S₃Se₃SnZr₂ (P3m1, #156) by rVV10 => volume 24.9 Å³ per atom
AlLa (Pm3̄m, #221) by LDA => volume 26.3 Å³ per atom
Ti2Au3 (C2/m) by r2SCAN => volume 16.9 Å³ per atom
ordered Hf₀.₅Ti₀.₅Mn₂ (F4̄3m, #216) by PBEsol => volume 12.9 Å³ per atom
Z-phase CrNTa (P4/nmm, #129) by r²SCAN+rVV10 => volume 11.0 Å³ per atom
AlPS₃Se (P1, #1), ε_biax = +1.6% in the (001) plane by PET-OMat-S+D3(BJ) (machine-learned potential) => volume 22.7 Å³ per atom
CSiTi₂ (Imm2, #44) by PBEsol => volume 12.0 Å³ per atom
Al₃As₂GaP₂ (Pmm2, #25), under 3 GPa pressure by r2SCAN => volume 20.9 Å³ per atom
Ge7C (Amm2), -1.6% biaxial strain in the (001) plane by r2SCAN => volume 19.6 Å³ per atom
ordered Cs₂Se₀.₅Te₀.₅ (R3̄m, #166) by r2SCAN => volume 55.1 Å³ per atom
Cu₂GeS₂Se (Imm2, #44), ε_biax = +1% in the (001) plane by HISS => volume 19.6 Å³ per atom
AlB₂N₃ (P3m1, #156), [112̄0] axis strained uniaxially by +1% by PET-OMAD-S (machine-learned potential) => volume 7.4 Å³ per atom